Computed values

crystal & case & method & remark & permeation energy barrier ΔE_perm (top of the easiest pathway through the glass, with the free gas as zero) [eV] & migration barrier from the lowest-energy site to the highest saddle point on the most favorable path through the glass [eV] \\
\hline
low-density non-crystalline SiO₂ & one Ne atom, single-cell bottleneck in a ring containing 9 silicon and 9 oxygen atoms, center-to-nearest-atom distance 2.68 Å in the pristine glass, closest approach 2.74 Å between Ne and O & rev-vdW-DF2 on r²SCAN+rVV10 geometries & not checked against measurements; the glass is a bond-switching model & 0.00 & 0.10 \\
a-SiCN:H with 21 at.% H (modeled as Si₄₆N₃₂C₂₆H₂₈) & one triplet O2 molecule, one cell's bottleneck, 11 Si/7 C/4 N ring, center 1.83 Å from nearest pristine-glass atom, min. contact 1.95 Å (O–H) & r²SCAN on r²SCAN+rVV10 geometries & not checked against measurements; the glass is a bond-switching model; the search can miss sites where the gas takes an electron or reacts; for the intact gas, which may also react with the glass & 0.59 & 0.65 \\